First-principles data

S7SeSn2Zr2 (P3m1, no. 156) was studied in PET-OMat-S+D3(BJ) (machine-learned potential), where its elastic stiffness coefficient c44 equals 11.74 GPa and its Poisson's ratio from the Hill-averaged bulk and shear moduli equals 0.239.